Calculated properties

Ni2Ga3 (P-3m1), (01-11) surface, slab: large; the study of adsorption in BEEF-vdW (on RPBE's structures); BEEF-vdW error estimate for E_ads(H) 0.11 eV; BEEF-vdW uncertainty in the adsorption energy of CO 0.10 eV; BEEF-vdW ensemble uncertainty in the adsorption energy difference between H and CO 0.09 eV
monoclinic La2O9SiSn2 (C2/m); r2SCAN; mean atomic volume 13.4 A^3/atom